First-principles data

Crystal	Space group	Case	Method	Remark	Result
gallium mononitride (GaN)	-	boron-for-gallium substitution adjacent to a nitrogen interstitial, charge +1, spin 1, about Cs symmetry, nucleus: Ga with 4 N at 1.90 to 1.96 Å, 2.74 Å from the atom with the most spin, mean of 2 alike	DD-PBE0 on HSE06 geometries	-	C_Q(⁶⁹Ga) 44.0 MHz; N↑ − N↓ in the atom's Voronoi cell 0.034 electrons
β-gallium sesquioxide	-	cobalt-for-gallium substitution, charge +1, spin 1/2, on the Ga site with 6 O at a mean 2.00 Å, about Cs symmetry, nucleus: Ga with 6 O at 1.92 to 2.13 Å, 3.09 Å from the atom with the most spin, mean of 2 alike	r2SCAN on HSE06 geometries	-	C_Q(⁶⁹Ga) 9.86 MHz; N↑ − N↓ in the atom's Voronoi cell 0.001 electrons
indium gallium zinc oxide (InGaZnO₄)	P2/m	nitrogen-for-oxygen substitution, Ga and Zn ordered in rows, charge 0, spin 1/2, on the O site with 2 Ga and 2 Zn at a mean 2.03 Å, about Cs symmetry, nucleus: Ga with 4 O at 1.87 to 2.20 Å and 1 N at 1.92 Å, 1.92 Å from the atom with the most spin, mean of 2 alike	HSE	the sign means little, as η is near 1	C_Q(⁶⁹Ga) 19.7 MHz; EFG asymmetry (V_xx − V_yy)/V_zz 0.95